Q: What does ωB97M-V//r²SCAN+rVV10 with a CCSD(T) cluster correction give for the etch step (*O)2SiF2 + HF(g) + NH3(g) → (*O)SiF3 + *OH + NH3(g) (HF breaking the Si-O back bond, with NH3 as the proton's relay) on amorphous SiO₂ surface with an OH density of 4.1 nm⁻² (initial first coordination shell of one Si: F at 1.58, 1.58 Å and O at 1.59, 1.61 Å, in-plane cell area 1.45 nm²) (remark: not checked against measurements; one patch of a glass that a learned potential made; one site of one small amorphous model; the product is barely a minimum; the reference surface relaxed to a lower form; the surface is metastable, as it has a lower form)?
A: The reaction energy to the adsorbed products, referenced to the separated reactants, excluding desorption is -0.99 eV.

Task: estimate the PBEsol ΔSCF on r²SCAN geometries result for a pair made of a strontium dopant on a lanthanum site and a magnesium dopant on an aluminum site (Sr_{La}–Mg_{Al}) in rhombohedral LaAlO₃ (charge 0, atom: Sr with 12 O at 2.58 to 2.89 Å and 2 Al at 3.24 to 3.25 Å, part of the defect) (remark: such values missed their lab check, which had only other elements).
Answer: Sr 3d XPS chemical shift vs. Sr on the La site (q = -1) 0.40 eV

Task: estimate the r²SCAN with HSE06 band edges result for a tin dopant on a lanthanum site (Sn_{La}) in cubic La₂O₃ [Ia3̄, cubic] (site 8a, first shell 6 × O at 2.45 Å on average, μi = μi(elemental)) (remark: not checked against measurements).
Answer: midgap formation energy 5.19 eV and q minimizing the formation energy E_f(q) at EF = Eg/2 above the VBM 1 e

Task: estimate the RPBE//rev-vdW-DF2 result for Cp ligand loss, Al(N(CH₃)₂)2(C5H5)(ads) → Al(N(CH₃)₂)2(ads) + C5H5(ads), on the Al-terminated Ni₂Al₃(101̄1) surface (remark: this method puts whole depositions too far uphill; an adsorbate's ring lies on the surface, and has nearly left its metal).
Answer: reaction energy for separately adsorbed reactants and products -0.55 eV

Task: estimate the r²SCAN on HSE06 geometries result for B on C's site next to Be on Si's site in 4H-SiC [P63mc] (4H polytype, charge 0, spin 1/2, on the hexagonal site of Si and the quasi-cubic site of C, about Cs symmetry, nucleus: C with 1 Be at 1.82 Å and 3 Si at 1.86 to 1.88 Å, 3.19 Å from the atom with the most spin, mean of 2 alike) (remark: this charge is never the stable one; probably depends on the cell's size).
Answer: net spin within the atom's Voronoi cell 0.067 electrons

Q: What does r²SCAN give for manganese in an interstitial position (Mnᵢ) in ordered Ga₀.₈₇₅Al₀.₁₂₅As [F4̄3m, cubic] (chemically ordered alloy)?
A: The nearest-neighbour distance dNN of Mn (neighbour: As), charge +2 is 2.51 Å and the nearest-neighbour distance dNN of Mn (neighbour: As), charge +1 is 2.46 Å.

Q: What does RPBE on r²SCAN geometries give for dissolved Be in PtAl₂ [Fm3̄m, cubic] (element-rich limits at μi = μi(pure element) or where a vacancy formation energy reaches zero, other compounds neglected) (remark: the same calculation in r2SCAN missed its lab check)?
A: The Q (V_Al mechanism, equilibrium, Pt-rich, from the most stable site) is 1.62 eV and the activation energy for Al-vacancy-mediated diffusion at equilibrium under Al-rich conditions, referenced to the most stable site is 4.07 eV.

Task: estimate the LAK ΔSCF on r²SCAN geometries result for an O atom (neighbours Zn at 1.97 Å (which has 4 O), Zn at 2.02 Å (5 O), In at 2.13 Å (6 O), In at 2.17 Å (6 O)) in amorphous In-Zn-O with In:Zn = 2:1 (undefected host, quenched structure no. 5) (remark: not checked against measurements; a learned potential made the glass).
Answer: EB(O 1s) − ⟨EB(O 1s, defect-free film)⟩ 0.21 eV

Task: estimate the r²SCAN-D4/SMD//B3LYP-D4 with no outer waters result for the aqueous conversion of [SiO(C7H4O3)(OH)2]²⁻ (tetrahedral, singlet, ligand bound by 1 phenolic O) to [Si(C7H4O3)(OH)4]²⁻ (trigonal bipyramidal, singlet, ligand bound by 1 phenolic O) (balanced by liquid water; ligand, in any protonation state: salicylate) (remark: not checked against measurements).
Answer: standard Gibbs free energy change at 25 °C 7.2 kJ/mol

Q: What does optB88-vdW//rev-vdW-DF2 give for the reaction CF3C(O)CCOH* → CF3C(O)CCO* + H* on Rh(100) (remark: not checked against measurements)?
A: The reaction energy for separately adsorbed reactants and products is 0.07 eV.

Q: What does ωB97M-V//ωB97X-D3(BJ) give for gaseous ScCp2H (name: bis(cyclopentadienyl)hydridoscandium)?
A: The ΔE for cation relaxation from the neutral equilibrium structure to a rearranged structure is -1.70 eV.

Q: What does harmonic transition-state theory on r²SCAN+rVV10//rev-vdW-DF2 give for the reaction MoH2Cp2* → MoH2(cyclo[CCHCHCHCH])(Cp)* + H* on Mo(321) precovered with 1.8 (Cp) per nm² (slab area 1.67 × 10⁻¹⁴ cm² per cell) (remark: the same calculation in rev-vdW-DF2 missed its lab check on clean surfaces' barriers; any barrier to entering the layer is left out; may be too fast, as any rise to the separated fragments isn't counted)?
A: The decadic logarithm of the reactive sticking coefficient at 300 °C in the absence of blocking by the layer is 0.0.

Task: estimate the optB88-vdW//rev-vdW-DF2 result for the reaction CH3NC(CH3)O* → CH3C(O)NCH2* + H* on Cu(111) (remark: the same calculation in rev-vdW-DF2 missed its lab check).
Answer: activation energy from the adsorbed reactant 1.49 eV

Task: estimate the r²SCAN on HSE06 geometries result for a pair made of a phosphorus dopant on a silicon site and an aluminum dopant on a silicon site (P_{Si}–Al_{Si}) in hafnon (HfSiO₄) (charge -1, spin 1/2, about C1 symmetry, nucleus: Si with 4 O at 1.62 to 1.63 Å, 5.5 Å from the atom with the most spin) (remark: this charge is never the stable one; the isotropic part lacks core polarization).
Answer: A_iso(²⁹Si) -1.80 MHz and anisotropic ²⁹Si hyperfine constant b (A∥ = a + 2b) -0.22 MHz

Q: What does G0W0@ωB97X-D3(BJ)//ωB97X-D3(BJ) give for gaseous SiF(OH)2 (name: fluorodihydroxosilicon) (remark: not checked against measurements)?
A: The vertical ionization energy from occupied level 7 (counted from the HOMO, degenerate levels as one) is 16.2 eV, the vertical ionization energy from occupied level 8 (counted from the HOMO, degenerate levels as one) is 17.6 eV, the vertical ionization energy from occupied level 9 (counted from the HOMO, degenerate levels as one) is 18.6 eV, the vertical ionization energy from occupied level 10 (counted from the HOMO, degenerate levels as one) is 20.0 eV, the vertical ionization energy from occupied level 11 (counted from the HOMO, degenerate levels as one) is 32.0 eV and the vertical ionization energy from occupied level 12 (counted from the HOMO, degenerate levels as one) is 32.5 eV.

Task: estimate the PBE0-D3(BJ) on r²SCAN+rVV10 geometries result for the reaction B-N + HCl → B-Cl + H-N of one molecule with one B-N bond in amorphous sp²-BN (min. found across such bonds) (remark: barely checked against measurements; the glass is a bond-switching model; probably about 0.2 eV too low, to judge by coupled cluster on molecules; the molecule may have easier ways to react).
Answer: saddle-point energy (isolated molecule + pristine glass taken as zero) -0.45 eV